First-principles data

compound	method	remark	refraction index	linear birefringence	experimental value
dolomite CaMg(CO3)2	PBE+D3	of the electrons alone, at long wavelengths	1.67	0.189	refractive index = 1.6 (dolomite, average index), size of the birefringence = 0.179 (dolomite, at 589 nm)